DFT results

formula, symmetry, method, magnetization M [μ_B/atom]
monoclinic Ru₂Y₅, "C2/c, no. 15", r²SCAN+rVV10, 0.00